Simulation summary

Formula & Case & Method & Closest approach of the molecule's C to any surface W atom [angstrom] & Closest approach of the molecule's Mo to any surface W atom [angstrom] & z(Mo, precursor) − z(top heavy atom, undisturbed layer) [angstrom] & net molecular charge in the adsorbed state (Bader partitioning) [e] \\
\hline
bare tungsten(110) & tricarbonyl(cycloheptatriene)molybdenum adsorbed on a full inhibitor layer of acetylacetone (enol) (bound by Hacac → C5H7O2* + ½ H2; 2.7 per nm²), less one molecule per cell,, cell footprint 1.48 nm² & r2SCAN+rVV10 & 2.11 & 2.78 & -0.9 & -2.43 \\